First-principles data

* non-polar orthorhombic Hf0.5Zr0.5O2 (space group Pbcn) co-doped with 6.25 cat.% Gd and 6.25 cat.% Ta, unstressed, disorder represented by a single Hf14Zr14Gd2Ta2O64 quasirandom cell: r²SCAN (remark: not checked against measurements; 4f levels left out) computed band gap (counting any defect levels) 4.7 eV
* Nb-doped t-ZrO2 (P42/nmc) with 12.5% of cation sites substituted and 3.12% of cation sites vacant for charge compensation, unstressed, disorder represented by a single Zr27Nb4O64 quasirandom cell: r²SCAN+rVV10 (remark: not checked against measurements) computed band gap (counting any defect levels) 3.6 eV
* t-Hf0.5Zr0.5O2 (space group P42/nmc) co-doped with 12.5% La and 6.25% Ce on cation sites plus 3.12% compensating V_O per O site, unstressed, disorder represented by a single Hf13Zr13La4Ce2O62 quasirandom cell: HSE06 on r²SCAN+rVV10 geometries (remark: not checked against measurements; the tetragonal cell is distorted, and is tetragonal only on average) computed band gap (counting any defect levels) 3.5 eV
* perovskite LaLuO3, (001) film at +1% biaxial strain, space group P21/m: HSE06 on r²SCAN+rVV10 geometries (remark: not checked against measurements; 4f levels left out) computed band gap 6.6 eV
* an antiparallel bilayer of SnSe2 in AbC AcB stacking, under a vertical pressure of 2 GPa, sites lettered from the bottom, anions in capitals: r²SCAN+rVV10 (remark: not checked against measurements) computed band gap 1.0 eV
* a 4-layer stack of WSe2 in AbA BcB CbC BaB stacking, sites lettered from the bottom, anions in capitals: HSE06 on r²SCAN+rVV10 geometries (remark: not checked against measurements) computed band gap 1.7 eV
* polar orthorhombic (Pca21) Hf0.5Zr0.5O2 with Ga on 12.5% of the cation sites and compensating vacancies on 3.12% of the O sites, unstressed, disorder represented by a single Hf14Zr14Ga4O62 quasirandom cell: PBEsol (remark: not checked against measurements) computed band gap (counting any defect levels) 3.8 eV
* polar orthorhombic (Pca21) ZrO2 with Mg on 3.12% of the cation sites and compensating vacancies on 1.56% of the O sites, (001) epitaxial film, +1% biaxial strain, alloy modeled by one Zr31MgO63 SQS, polarization reversal of 32 formula units along the lowest path found without constraints: HSE06 on r²SCAN+rVV10 geometries computed band gap (at the transition state) 5.2 eV
* the 180° domain wall on (100) in polar orthorhombic (Pca21) ZrO2, with the tetragonal pattern reversed and the polar layers in register, at -3% biaxial strain across the polar axis: r²SCAN+rVV10 (remark: not checked against measurements) computed band gap (of a single domain, on the supercell's k-mesh) 4.3 eV, computed band gap (with the walls, on the supercell's k-mesh) 4.2 eV, valence band edge relative to a single domain's 0.06 eV, conduction band edge relative to a single domain's -0.07 eV
* zinc blende Ga0.75Sc0.25N with La on 2.08% of the cation sites, stress-free, one quasi-random Ga35Sc12LaN48 cell: r²SCAN (remark: the same calculation in HSE06 missed its lab check) computed band gap (counting any defect levels) 2.4 eV
* Hf0.5Zr0.5O2:Gd,Ce (P21/c monoclinic), Gd on 6.25% and Ce on 3.12% of cation sites, compensating vacancies on 1.56% of O sites, unstressed, disorder represented by a single Zr15Hf14Gd2CeO63 quasirandom cell: HSE06 (remark: not checked against measurements; 4f levels left out) computed band gap (counting any defect levels) 3.9 eV
* antipolar orthorhombic (Pbca) ZrO2 with Si on 6.25% of the cation sites, with the dopants filling adjacent cation planes in turn, normal to the polar phase's c axis, Zr30Si2O64 supercell, zero stress: HSE06 on r²SCAN+rVV10 geometries (remark: not checked against measurements) computed band gap (counting any defect levels) 5.3 eV
* layered hexagonal (held flat) Al0.83Sc0.17N with Ga on 33.3% of the cation sites, stress-free, one quasi-random Al24Ga16Sc8N48 cell: HSE06 on r²SCAN+rVV10 geometries (remark: this method missed its lab check) computed band gap (counting any defect levels) 3.5 eV
* (In, Nb) co-doped SrTiO3 perovskite (1 In and 1 Nb on Ti sites per 4 f.u.), relaxed to zero stress, lowest-energy configuration sampled, SG P1: PBEsol (remark: not checked against measurements) computed band gap 2.5 eV
* ferroelectric Pca21-phase ZrO2 with uncompensated V_O (1.56% of O sites), (111) film under 0% biaxial epitaxial strain, Zr32O63 cell: r²SCAN (remark: not checked against measurements) computed band gap (counting any defect levels) 1.7 eV
* nonpolar Pbcn phase of HfO2 with 6.25% of the cations replaced by Y, 3.12% by Ti and 1.56% of the O atoms removed for charge neutrality, unstressed, disorder represented by a single Hf29Y2TiO63 quasirandom cell: HSE06 on r²SCAN+rVV10 geometries (remark: not checked against measurements) computed band gap (counting any defect levels) 5.0 eV